Within LDA, tetragonal (P42/nmc) Hf0.5Zr0.5O2 with Ce on 6.25% of the cation sites (clamped to the polar phase's (001) plane at 0% biaxial strain, in its own lowest orientation, one quasi-random Hf15Zr15Ce2O64 cell) (remark: the same calculation in r2SCAN+rVV10 missed its lab check) is found to have an energy difference from the polar Pca2_1 film, E − E_film(Pca2_1) of 34.9 meV per formula unit. Within HSE06 on r2SCAN+rVV10 geometries, tetragonal HfO2 (P42/nmc) (lattice-matched to the polar phase's (011) plane under +2% biaxial strain, in its own preferred orientation by energy) (remark: the same calculation in r2SCAN+rVV10 missed its lab check; the tetragonal cell is distorted, and is tetragonal only on average) is found to have an energy difference from the polar Pca2_1 film, E − E_film(Pca2_1) of 73.9 meV per formula unit. monoclinic (P21/c) Hf0.5Zr0.5O2 with La on 6.25% of the cation sites and compensating vacancies on 1.56% of the O sites (clamped to the polar phase's (001) plane at 0% biaxial strain, in its own lowest orientation, one quasi-random Hf15Zr15La2O63 cell) was studied in HSE06 on r2SCAN+rVV10 geometries (remark: not checked against measurements), where its energy difference from the polar Pca2_1 film, E − E_film(Pca2_1) equals -27.1 meV per formula unit. HfO2 in the tetragonal P42/nmc structure with Ba replacing 3.12% of the cations, charge-balanced by vacancies on 1.56% of the O sites (+1% biaxial strain relative to the polar phase's (001) plane, lowest-energy orientation for this phase, one Hf31BaO63 SQS cell) was studied in HSE06 on r2SCAN+rVV10 geometries (remark: the same calculation in r2SCAN+rVV10 missed its lab check; the tetragonal cell is distorted, and is tetragonal only on average), where its energy difference from the polar Pca2_1 film, E − E_film(Pca2_1) equals 72.4 meV per formula unit. Within HSE06 on r2SCAN+rVV10 geometries, Pca2₁ ZrO2 with 3.12% Ba on cation sites, compensated by vacancies on 1.56% of O sites (-2% biaxial strain relative to the polar phase's (001) plane, lowest-energy orientation for this phase, one Zr31BaO63 SQS cell) (remark: not checked against measurements) is found to have an energy difference from the polar Pca2_1 film, E − E_film(Pca2_1) of -20.3 meV per formula unit. Within PBEsol, tetragonal Hf0.5Zr0.5O2 (P42/nmc) (+1% biaxial strain relative to the polar phase's (111) plane, lowest-energy orientation for this phase, one Hf16Zr16O64 SQS cell) (remark: the same calculation in r2SCAN+rVV10 missed its lab check) is found to have an energy difference from the polar Pca2_1 film, E − E_film(Pca2_1) of 48.5 meV per formula unit. Within r2SCAN+rVV10, P21/c ZrO2 with 6.25% of the cations replaced by Sc, charge-balanced by O vacancies at 1.56% site concentration (+1% biaxial strain relative to the polar phase's (001) plane, lowest-energy orientation for this phase, one Zr30Sc2O63 SQS cell) (remark: not checked against measurements) is found to have an energy difference from the polar Pca2_1 film, E − E_film(Pca2_1) of -34.1 meV per formula unit. Within PBEsol, Pca2₁ ZrO2 with 6.25% Gd on cation sites, compensated by vacancies on 1.56% of O sites (-2% biaxial strain relative to the polar phase's (001) plane, lowest-energy orientation for this phase, one Zr30Gd2O63 SQS cell) (remark: not checked against measurements) is found to have an energy difference from the polar Pca2_1 film, E − E_film(Pca2_1) of -24.0 meV per formula unit. Within LDA, antipolar orthorhombic (Pbca) HfO2 with Mg on 3.12% of the cation sites and compensating vacancies on 1.56% of the O sites (clamped to the polar phase's (111) plane at +2% biaxial strain, in its own lowest orientation, one quasi-random Hf31MgO63 cell) (remark: not checked against measurements) is found to have an energy difference from the polar Pca2_1 film, E − E_film(Pca2_1) of -4.5 meV per formula unit. silicon-doped ZrO2, monoclinic P21/c polymorph, 6.25% cation-site doping (+1% biaxial strain relative to the polar phase's (111) plane, lowest-energy orientation for this phase, one Zr30Si2O64 SQS cell) was studied in PBEsol (remark: not checked against measurements; the polar phase is strongly distorted; the monoclinic phase is strongly distorted), where its energy difference from the polar Pca2_1 film, E − E_film(Pca2_1) equals 48.8 meV per formula unit. Within HSE06 on r2SCAN+rVV10 geometries, antipolar Pbca-Hf0.5Zr0.5O2 with 6.25% of the host cations replaced by germanium (+2% biaxial strain relative to the polar phase's (001) plane, lowest-energy orientation for this phase, one Hf15Zr15Ge2O64 SQS cell) (remark: not checked against measurements) is found to have an energy difference from the polar Pca2_1 film, E − E_film(Pca2_1) of 47.7 meV per formula unit. Hf0.5Zr0.5O2 + 6.25 at.% Gd (cation basis), orthorhombic Pbca, antipolar, with 1.56% of O sites empty to balance the dopant charge (-3% biaxial strain relative to the polar phase's (001) plane, lowest-energy orientation for this phase, one Hf15Zr15Gd2O63 SQS cell) was studied in PBEsol (remark: not checked against measurements), where its energy difference from the polar Pca2_1 film, E − E_film(Pca2_1) equals -78.9 meV per formula unit. Within r2SCAN, polar orthorhombic (Pca21) HfO2 with Ce on 6.25% of the cation sites (-1% biaxial strain relative to the polar phase's (111) plane, lowest-energy orientation for this phase, one Hf30Ce2O64 SQS cell) (remark: not checked against measurements) is found to have an energy difference from the polar Pca2_1 film, E − E_film(Pca2_1) of 0.0 meV per formula unit. Within PBEsol, Hf0.5Zr0.5O2 + 6.25 at.% Al (cation basis), orthorhombic Pbca, antipolar, with 1.56% of O sites empty to balance the dopant charge (+2% biaxial strain relative to the polar phase's (001) plane, lowest-energy orientation for this phase, one Hf15Zr15Al2O63 SQS cell) (remark: not checked against measurements) is found to have an energy difference from the polar Pca2_1 film, E − E_film(Pca2_1) of -2.2 meV per formula unit. polar orthorhombic (Pca21) ZrO2 with Ti on 6.25% of the cation sites (clamped to the polar phase's (111) plane at +1% biaxial strain, in its own lowest orientation, one quasi-random Zr30Ti2O64 cell) was studied in r2SCAN+rVV10 (remark: not checked against measurements), where its energy difference from the polar Pca2_1 film, E − E_film(Pca2_1) equals 0.0 meV per formula unit. Within PBEsol, polar orthorhombic (Pca21) Hf0.5Zr0.5O2 with Mg on 3.12% of the cation sites and compensating vacancies on 1.56% of the O sites (clamped to the polar phase's (111) plane at -3% biaxial strain, in its own lowest orientation, one quasi-random Zr16Hf15MgO63 cell) (remark: not checked against measurements) is found to have an energy difference from the polar Pca2_1 film, E − E_film(Pca2_1) of 0.0 meV per formula unit. Within r2SCAN, Pca2₁ Hf0.5Zr0.5O2 with 6.25% Sc on cation sites, compensated by vacancies on 1.56% of O sites (+1% biaxial strain relative to the polar phase's (111) plane, lowest-energy orientation for this phase, one Hf15Zr15Sc2O63 SQS cell) (remark: not checked against measurements) is found to have an energy difference from the polar Pca2_1 film, E − E_film(Pca2_1) of 0.0 meV per formula unit. Within r2SCAN, Pca2₁ Hf0.5Zr0.5O2 with 3.12% Ca on cation sites, compensated by vacancies on 1.56% of O sites (0% biaxial strain relative to the polar phase's (111) plane, lowest-energy orientation for this phase, one Zr16Hf15CaO63 SQS cell) (remark: not checked against measurements) is found to have an energy difference from the polar Pca2_1 film, E − E_film(Pca2_1) of 0.0 meV per formula unit. Pca2₁ ZrO2 with 3.12% Ca on cation sites, compensated by vacancies on 1.56% of O sites (-3% biaxial strain relative to the polar phase's (111) plane, lowest-energy orientation for this phase, one Zr31CaO63 SQS cell) was studied in r2SCAN (remark: not checked against measurements), where its energy difference from the polar Pca2_1 film, E − E_film(Pca2_1) equals -0.5 meV per formula unit. tetragonal (P42/nmc) ZrO2 (clamped to the polar phase's (111) plane at 0% biaxial strain, in its own lowest orientation) was studied in LDA (remark: the same calculation in r2SCAN+rVV10 missed its lab check), where its energy difference from the polar Pca2_1 film, E − E_film(Pca2_1) equals 12.6 meV per formula unit. antipolar Pbca-ZrO2 with 6.25% of the host cations replaced by cerium (-1% biaxial strain relative to the polar phase's (001) plane, lowest-energy orientation for this phase, one Zr30Ce2O64 SQS cell) was studied in PBEsol (remark: not checked against measurements), where its energy difference from the polar Pca2_1 film, E − E_film(Pca2_1) equals -11.8 meV per formula unit. Within HSE06 on r2SCAN+rVV10 geometries, ZrO2 + 6.25 at.% Y (cation basis), orthorhombic Pbca, antipolar, with 1.56% of O sites empty to balance the dopant charge (-2% biaxial strain relative to the polar phase's (111) plane, lowest-energy orientation for this phase, one Zr30Y2O63 SQS cell) (remark: not checked against measurements) is found to have an energy difference from the polar Pca2_1 film, E − E_film(Pca2_1) of -3.6 meV per formula unit. Within HSE06 on r2SCAN+rVV10 geometries, Pca2₁ HfO2 with 3.12% Ca on cation sites, compensated by vacancies on 1.56% of O sites (+3% biaxial strain relative to the polar phase's (111) plane, lowest-energy orientation for this phase, one Hf31CaO63 SQS cell) (remark: not checked against measurements) is found to have an energy difference from the polar Pca2_1 film, E − E_film(Pca2_1) of 0.0 meV per formula unit. Within HSE06 on r2SCAN+rVV10 geometries, polar orthorhombic (Pca21) ZrO2 with Ge on 6.25% of the cation sites (clamped to the polar phase's (111) plane at 0% biaxial strain, in its own lowest orientation, one quasi-random Zr30Ge2O64 cell) (remark: not checked against measurements) is found to have an energy difference from the polar Pca2_1 film, E − E_film(Pca2_1) of 0.0 meV per formula unit. antipolar orthorhombic (Pbca) Hf0.5Zr0.5O2 with Ti on 6.25% of the cation sites (clamped to the polar phase's (111) plane at +3% biaxial strain, in its own lowest orientation, one quasi-random Hf15Zr15Ti2O64 cell) was studied in HSE06 on r2SCAN+rVV10 geometries (remark: not checked against measurements), where its energy difference from the polar Pca2_1 film, E − E_film(Pca2_1) equals 36.1 meV per formula unit. Within LDA, polar orthorhombic (Pca21) ZrO2 with Sr on 3.12% of the cation sites and compensating vacancies on 1.56% of the O sites (clamped to the polar phase's (001) plane at -1% biaxial strain, in its own lowest orientation, one quasi-random Zr31SrO63 cell) (remark: not checked against measurements) is found to have an energy difference from the polar Pca2_1 film, E − E_film(Pca2_1) of 0.0 meV per formula unit. Within r2SCAN, ZrO2 in the tetragonal P42/nmc structure with Mg replacing 3.12% of the cations, charge-balanced by vacancies on 1.56% of the O sites (+1% biaxial strain relative to the polar phase's (111) plane, lowest-energy orientation for this phase, one Zr31MgO63 SQS cell) (remark: the same calculation in r2SCAN+rVV10 missed its lab check) is found to have an energy difference from the polar Pca2_1 film, E − E_film(Pca2_1) of 17.5 meV per formula unit. HfO2 + 6.25 at.% Al (cation basis), orthorhombic Pbca, antipolar, with 1.56% of O sites empty to balance the dopant charge (+1% biaxial strain relative to the polar phase's (111) plane, lowest-energy orientation for this phase, one Hf30Al2O63 SQS cell) was studied in r2SCAN (remark: not checked against measurements), where its energy difference from the polar Pca2_1 film, E − E_film(Pca2_1) equals 7.5 meV per formula unit. tetragonal (P42/nmc) HfO2 with Si on 6.25% of the cation sites (clamped to the polar phase's (111) plane at -2% biaxial strain, in its own lowest orientation, one quasi-random Hf30Si2O64 cell) was studied in r2SCAN+rVV10 (remark: this method missed its lab check; the tetragonal cell is distorted, and is tetragonal only on average), where its energy difference from the polar Pca2_1 film, E − E_film(Pca2_1) equals -59.9 meV per formula unit. Within r2SCAN+rVV10, Hf0.5Zr0.5O2 in the tetragonal P42/nmc structure with Y replacing 6.25% of the cations, charge-balanced by vacancies on 1.56% of the O sites (-2% biaxial strain relative to the polar phase's (111) plane, lowest-energy orientation for this phase, one Hf15Zr15Y2O63 SQS cell) (remark: this method missed its lab check; the tetragonal cell is distorted, and is tetragonal only on average) is found to have an energy difference from the polar Pca2_1 film, E − E_film(Pca2_1) of -1.6 meV per formula unit. polar orthorhombic (Pca21) HfO2 with Ti on 6.25% of the cation sites (0% biaxial strain relative to the polar phase's (111) plane, lowest-energy orientation for this phase, one Hf30Ti2O64 SQS cell) was studied in PBEsol (remark: not checked against measurements), where its energy difference from the polar Pca2_1 film, E − E_film(Pca2_1) equals 0.0 meV per formula unit. Within r2SCAN, P21/c Hf0.5Zr0.5O2 with 6.25% of the cations replaced by Ga, charge-balanced by O vacancies at 1.56% site concentration (+1% biaxial strain relative to the polar phase's (001) plane, lowest-energy orientation for this phase, one Hf15Zr15Ga2O63 SQS cell) (remark: not checked against measurements) is found to have an energy difference from the polar Pca2_1 film, E − E_film(Pca2_1) of -50.6 meV per formula unit.